Calculated properties

Compound  Symmetry  System  Functional  Result
AgHfTeSe  R3m  8 GPa  PET-MAD-S 1.6 (machine-learned potential)  mean atomic volume 21.5 A^3/atom
RuFe₇  Im-3m  -  SevenNet-l3i5 (machine-learned potential)  bulk modulus K 138 GPa
Ga2NAs  P3m1  -  PET-MAD-S 1.6 (machine-learned potential)  mean atomic volume 16.7 A^3/atom
CdSnTe2  P4mm  -  DFT (LDA)  mean atomic volume 29.0 A^3/atom
TiTaSnTe6  P3m1  at 4 GPa  DFT (LDA)  computed bandgap energy 0.00 eV
LiBSe₂  P3m1  -  DFT (LDA)  cell parameter a 3.505 angstrom; c-axis length 6.462 angstrom; theoretical density 4.243 g/cm^3; average nearest-neighbor distance ⟨dNN⟩ 2.079 angstrom; minimum first-shell distance around Se 1.892 angstrom; maximum first-shell bond length around selenium 2.213 angstrom
ordered Sn₀.₂₅Si₀.₇₅O₂  C2/m  (100) biaxial strain, ε = +1%  GW (G₀W₀@PBE)  computed lowest direct band-gap energy E_dir 5.619 eV
TiSiC₂  P3m1  (0001) biaxial strain, ε = +2%  DFT (PBEsol)  mean atomic volume 11.9 A^3/atom